DFT results

Formula	Symmetry	Functional	Result
Ca2SnGe2	P4/mbm	DFT-r2SCAN	DOS at EF with SOC 0.39 per eV per atom
Ca5Ga5Sn	P-6m2	DFT-r2SCAN	DOS at EF with SOC 0.35 per eV per atom
V3Ir7	C2/m	DFT-r2SCAN	DOS at EF with SOC 0.69 per eV per atom; cohesive energy with SOC 6.38 eV atom⁻¹
Pd2CuSb	Fm-3m	DFT-r2SCAN	DOS at EF with SOC 0.52 per eV per atom
HfTiPdAg	#99	DFT-r2SCAN	DOS at EF with SOC 0.51 per eV per atom
Y6Pt2Zn	#71	DFT-r2SCAN	DOS at EF with SOC 0.84 per eV per atom; cohesive energy with SOC 4.74 eV atom⁻¹
Mg5HfAu6	#71	DFT-r2SCAN	DOS at EF with SOC 0.33 per eV per atom
CaPt4Bi12	#204	r2SCAN+rVV10	DOS at EF with SOC 0.51 per eV per atom
Cu2IrCl8	#2	r2SCAN+rVV10	DOS at EF with SOC 0.40 per eV per atom; cohesive energy with SOC 3.04 eV atom⁻¹
Ba4Bi3ScO12	#229	DFT-r2SCAN	DOS at EF with SOC 0.20 per eV per atom
HfTiMnRh	#216	DFT-r2SCAN	DOS at EF with SOC 0.22 per eV per atom; cohesive energy with SOC 5.27 eV atom⁻¹
RhSb3	Im-3	DFT-r2SCAN	DOS at EF with SOC 0.00 per eV per atom